Compound & Symmetry & Case & Method & Remark & Energy of formation [eV] \\
\hline
CsGeBrI$_{2}$ & P1 & neutral germanium vacancy defect, 30-atom cell, from the pure elements & N12 & doubtful: it includes the strain energy of another functional's geometry & 0.94 \\
In7GaP7Sb & Cm & neutral Sb-on-P antisite (site 5 of 7), 32-atom cell, from the pure elements & PBEsol & - & 0.76 \\
InAl$_{3}$P$_{3}$Sb & R3m & neutral aluminum vacancy defect (next to 1 P and 3 Sb), 32-atom cell, from the pure elements & AM05 & doubtful: it includes the strain energy of another functional's geometry & 2.05 \\
Pt$_{2}$PdNi$_{9}$ intermetallic & P4/mmm & neutral nickel vacancy defect (site 4 of 4), 48-atom cell, from the pure elements & PBEsol & - & 1.41 \\
Ba$_{8}$Sr$_{6}$Ir intermetallic & R$\bar{3}$ & neutral interstitial carbon, 30-atom cell, from the pure elements & optPBE-vdW & doubtful: it includes the strain energy of another functional's geometry & 0.95 \\
Ca$_{2}$ZrPd$_{9}$ intermetallic & P4/mmm & neutral calcium vacancy defect, 24-atom cell, from the pure elements & OFR2 & doubtful: it includes the strain energy of another functional's geometry & 3.92 \\
KTaO$_{3}$ (potassium tantalum oxide) & C2/c & neutral tantalum vacancy defect (4-fold site), 40-atom cell, from the pure elements & LDA & doubtful: it includes the strain energy of another functional's geometry & 12.13 \\
Ta$_{3}$Pd$_{2}$ intermetallic & I4/mmm & neutral tantalum vacancy defect (next to 2 Pd and 12 Ta), 25-atom cell, Pd-rich & r2SCAN & - & 2.83 \\
ScGa$_{5}$Al$_{2}$N$_{8}$ (scandium gallium aluminum nitride) & Cm & neutral nitrogen vacancy defect (site 1 of 8), 32-atom cell, from the pure elements & LDA & doubtful: it includes the strain energy of another functional's geometry & 5.14 \\
Zn$_{4}$SnGeO$_{8}$ & C2/m & neutral zinc vacancy defect (6-fold site), 28-atom cell, from the pure elements & r2SCAN & - & 5.91 \\
Sc$_{4}$CSe$_{3}$ & Cmmm & neutral selenium self-interstitial, 32-atom cell, from the pure elements & SevenNet-l3i5 (machine-learned potential) & - & 1.54 \\
Ga6PSb5 & P3m1 & neutral Sb vacancy (site 2 of 5), 36-atom cell, from the pure elements & PBEsol & - & 2.43 \\
Pt$_{2}$NiGe$_{4}$ (platinum nickel germanide) & R$\bar{3}$m & neutral platinum vacancy defect, 28-atom cell, from the pure elements & SevenNet-l3i5 (machine-learned potential) & - & 1.41 \\
Sc$_{2}$ZrPd$_{3}$ intermetallic & P4/mmm & neutral interstitial boron, 24-atom cell, from the pure elements & HSE06 & doubtful: it includes the strain energy of another functional's geometry & -0.72 \\
Rb2CdSn & Cmcm & neutral Rb interstitial, 32-atom cell, from the pure elements & HSE06 & doubtful: it includes the strain energy of another functional's geometry & 1.33 \\
InAl6P4As3 & R3m & neutral As vacancy (site 3 of 3), 42-atom cell, from the pure elements & r2SCAN & - & 4.46 \\
Ti$_{3}$NbN (titanium niobium nitride) & Pm$\bar{3}$m & neutral niobium self-interstitial, 35-atom cell, from the pure elements & optB88-vdW & doubtful: it includes the strain energy of another functional's geometry & 4.61 \\
Mo2Ir3B5 & Imm2 & neutral B vacancy (site 1 of 3), 50-atom cell, from the pure elements & HSE06 & doubtful: it includes the strain energy of another functional's geometry & 1.96 \\
Sc$_{3}$In$_{2}$Al intermetallic & P4/mmm & neutral scandium-on-indium antisite, 24-atom cell, from the pure elements & LAK & doubtful: it includes the strain energy of another functional's geometry & 0.87 \\
Sc$_{5}$Sb$_{4}$Bi & Immm & neutral scandium vacancy defect (site 1 of 3), 30-atom cell, from the pure elements & HSE06 & doubtful: it includes the strain energy of another functional's geometry & 4.10 \\
Ba$_{3}$Hf$_{2}$MoO$_{9}$ (barium hafnium molybdenum oxide) & P$\bar{3}$m1 & neutral oxygen vacancy defect (next to 1 Hf and 1 Mo), 30-atom cell, from the pure elements & BLYP & doubtful: it includes the strain energy of another functional's geometry & 6.15 \\
Rb3NbSe3Te & R3m & neutral Nb interstitial, 32-atom cell, from the pure elements & PBEsol & - & 2.34 \\
La$_{3}$Ag$_{3}$Zn$_{8}$ intermetallic & C2/m & neutral silver vacancy defect (next to 4 Ag and 4 Zn), 28-atom cell, from the pure elements & PBEsol & - & 1.57 \\
Nb$_{3}$W$_{5}$ intermetallic & Im$\bar{3}$m & neutral interstitial carbon, 32-atom cell, W-rich & OFR2 & doubtful: it includes the strain energy of another functional's geometry & 0.45 \\